Computed values

Compound & Space group & Functional & Distance to the next valence band [eV] \\
\hline
As1 O6 Sr2 Y1 & R3̄ & r2SCAN & 0.00 \\
ZnAlSbTe & R3m & r2SCAN+rVV10 & 0.00 \\
C₂H₁₈F₆N₈O₂Si & P1̄ & r2SCAN+rVV10 & 0.19 \\
I1 Na1 O6 Pb2 & Fm3̄m & r2SCAN & 0.00 \\
O12 Pb4 Ti1 Zr3 & Pm & r2SCAN & 0.00 \\
Ag1 S2 Y1 & P4̄2₁m & r2SCAN & 0.46 \\
Nd1 Rb2 Se4 Y1 & P2/m & r2SCAN+rVV10 & 0.00 \\
O10 Te2 V2 Zn1 & P1̄ & r2SCAN & 0.35 \\
Ba1 In2 Te4 & I422 & r2SCAN+rVV10 & 0.01 \\
Ac2 La1 Rb3 S6 & C2/m & r2SCAN+rVV10 & 0.00 \\
Cs4BaCa3F12 & Im-3m & r2SCAN & 0.00 \\
BiSeCl & Pnma & r2SCAN+rVV10 & 0.00 \\